InGaZnO4 quenched into the amorphous state at 270 K ps⁻¹, O atom (bonded to 1 In, 2 Ga and 1 Zn at 1.94 to 2.26 Å), sample 4, generated by quenching, no defect introduced
functional: LAK on r²SCAN geometries
remark: such values missed their lab check; a learned potential made the glass
electric quadrupole coupling constant C_Q of the O-17 nucleus: -1.93 MHz